[r²SCAN+rVV10 shifted to the HSE06 gap] monoclinic YNdRb2Se4 (P2/m, no. 10): refractive index at long wavelengths = 2.27, electronic permittivity = 5.14, refractive index at 589 nm = 2.42, birefringence at long wavelengths = 0.113, birefringence at 589 nm = 0.159, onset of direct absorption at 1 per μm = 3.25 eV
[r²SCAN+rVV10 shifted to the HSE06 gap] rhombohedral Pb2TlCsBr6 (R3, no. 146): refractive index at long wavelengths = 2.10, electronic permittivity = 4.40, refractive index at 589 nm = 2.23, birefringence at long wavelengths = 0.042, birefringence at 589 nm = 0.048, Abbe number = 9.9
[r²SCAN+rVV10 shifted to the HSE06 gap] orthorhombic AgGdBaSe2S (Cmcm, no. 63): refractive index at long wavelengths = 2.54, electronic permittivity = 6.47, refractive index at 589 nm = 2.73, birefringence at long wavelengths = 0.056, birefringence at 589 nm = 0.075, onset of direct absorption at 1 per μm = 2.70 eV
[r²SCAN+rVV10 shifted to the HSE06 gap] orthorhombic PuNa2Cl5 (Cmcm, no. 63): refractive index at long wavelengths = 1.57, electronic permittivity = 2.47, refractive index at 589 nm = 1.59, birefringence at long wavelengths = 0.035, birefringence at 589 nm = 0.036, Abbe number = 48